1. Li2TcO4 (I-42d): DFT-HSE06 theoretical bandgap 1.60 eV